Computed values

We ran DFT-r2SCAN on C3O2Zr6 [No. 12] and found that its elastic modulus c46 is 0.0 GPa.

We ran DFT-r2SCAN on C2Mn2Sc [No. 70] and found that its elastic modulus c44 is 73.8 GPa, its elastic modulus c55 is 50.3 GPa and its elastic modulus c66 is 73.2 GPa.

When BaCoO8V2 [No. 147] is calculated with r²SCAN+U, the elastic modulus c11 is 89.7 GPa, the elastic modulus c12 is 8.6 GPa, the elastic modulus c13 is 32.7 GPa, the elastic modulus c33 is 88.9 GPa, the elastic modulus c44 is 45.8 GPa and the elastic modulus c14 is 5.0 GPa.

We ran DFT-r2SCAN on double perovskite InO6Sr2Ta and found that its elastic modulus c46 is 1.8 GPa.

We ran r²SCAN+U on Ag2F8FeSr [No. 10] and found that its elastic modulus c44 is 7.2 GPa, its elastic modulus c55 is 23.3 GPa, its elastic modulus c66 is 23.5 GPa, its elastic modulus c15 is -12.2 GPa, its elastic modulus c25 is -2.9 GPa and its elastic modulus c35 is -5.4 GPa.

When MgMn2O12Si4 [No. 5] is calculated with r²SCAN+U, the elastic modulus c46 is -11.3 GPa.

When Co3Ti2 [No. 139] is calculated with DFT-r2SCAN, the elastic modulus c11 is 270 GPa, the elastic modulus c12 is 117 GPa, the elastic modulus c13 is 107 GPa, the elastic modulus c33 is 255 GPa, the elastic modulus c44 is 96.9 GPa and the elastic modulus c66 is 113 GPa.

When Sc3InAl2 [P4/mmm] is calculated with DFT-r2SCAN, the elastic modulus c11 is 115 GPa, the elastic modulus c12 is 58.1 GPa, the elastic modulus c13 is 57.9 GPa, the elastic modulus c33 is 126 GPa, the elastic modulus c44 is 75.6 GPa and the elastic modulus c66 is 60.8 GPa.